r2SCAN+SOC predicts that orthorhombic SnAu2Cu2Sc [Imm2] (remark: doubtful: the cell and its end members may not have kept one structure) has an energy of mixing from ScCu4Sn and ScAu4Sn in the F-43m structure of -53.37 meV/atom.